DFT results

PBE+D3(BJ) predicts that InGa3Se4 (space group P1) has a mean distance from Ga to its 4 nearest neighbours of 2.529 Å.
PBE+D3(BJ) gives monoclinic Al2 Ga4 S3 Se9 Tl6 (space group Cm) a mean distance from Ga to its 4 nearest neighbours of 2.563 Å and a mean distance from Al to its 4 nearest neighbours of 2.502 Å.
DFT-PBE predicts that Ga3Al4PAs6 (space group Cm) has a mean distance from Ga to its 4 nearest neighbours of 2.470 Å.
DFT-PBEsol predicts that Ga2BAs3 (space group Cmc21) has a mean distance from Ga to its 4 nearest neighbours of 2.459 Å.
DFT-r2SCAN gives InGaBAlP4 (space group Pm) a mean distance from Ga to its 4 nearest neighbours of 2.364 Å and a mean distance from B to its 4 nearest neighbours of 2.100 Å.
DFT-PBE predicts that monoclinic Al3 As3 Ga1 In1 P2 (space group Cm) has a mean distance from Ga to its 4 nearest neighbours of 2.466 Å and a mean distance from In to its 4 nearest neighbours of 2.589 Å.
DFT-PBEsol gives monoclinic Ga1 In1 O3 (space group Cm) a mean distance from Ga to its 4 nearest neighbours of 1.932 Å.
r2SCAN+D3(BJ) predicts that monoclinic Ga3 Se5 Te1 Tl3 (space group Cm) has a mean distance from Ga to its 4 nearest neighbours of 2.518 Å.
DFT-PBE gives orthorhombic Al3 As2 Ga1 P2 (space group Fmm2) a mean distance from Ga to its 4 nearest neighbours of 2.441 Å.
DFT-PBEsol predicts that monoclinic Al1 As2 Ga1 In1 P1 (space group Pm) has a mean distance from Ga to its 4 nearest neighbours of 2.443 Å and a mean distance from In to its 4 nearest neighbours of 2.570 Å.
DFT-PBE predicts that InGaAl2O6 (space group Cm) has a mean distance from Ga to its 4 nearest neighbours of 1.862 Å and a mean distance from In to its 4 nearest neighbours of 2.140 Å.
DFT-PBE gives In3GaAs2Sb2 (space group Fmm2) a mean distance from Ga to its 4 nearest neighbours of 2.610 Å.
DFT-PBEsol gives CdInGaSe4 (space group P222) a mean distance from Ga to its 4 nearest neighbours of 2.433 Å.
DFT-PBEsol predicts that monoclinic Al3 As3 Ga2 In1 P3 (space group Cm) has a mean distance from Ga to its 4 nearest neighbours of 2.399 Å and a mean distance from In to its 4 nearest neighbours of 2.563 Å.
DFT-PBEsol predicts that In8AlGaAs10 (space group Pm) has a mean distance from Ga to its 4 nearest neighbours of 2.530 Å and a mean distance from Al to its 4 nearest neighbours of 2.527 Å.
DFT-r2SCAN predicts that orthorhombic Ga4 In1 P2 Sb3 (space group Imm2) has a mean distance from Ga to its 4 nearest neighbours of 2.557 Å.